Simulation summary

formula & symmetry & functional & enthalpy of mixing ΔH_mix from the P3m1 end members Pb2SnSTe2 and Pb2SnSSe2 [meV per atom] \\
\hline
monoclinic Pb4 S2 Se1 Sn2 Te3 & No. 8 & PBEsol & 6.983 \\